monoclinic HfTa4C5 in C2/m, No. 12; r2SCAN; density: 14.09 g/cm3; energy relative to competing phases: 0 meV atom⁻¹; atomization energy per atom: 8.41 eV/atom; DOS at the Fermi level: 0.25 per eV per atom